First-principles data

With rev-vdW-DF2, we obtain for the reaction Pt(MeCp)* + H* → Pt* + MeCpH* on Pt(111) (MeCpH: 1-methylcyclopentadiene) a breaking Pt-C bond distance at the TS of 2.23 Å, a carbon-hydrogen distance in the activated complex (bond being formed) of 1.35 Å, a transition-state imaginary-mode wavenumber with immobile slab atoms, sign dropped of 411 cm-1, a net adsorbate charge at the transition state from Bader analysis of 0.18 e and a ZPE(TS) − ZPE(reactant state) of 0.02 eV.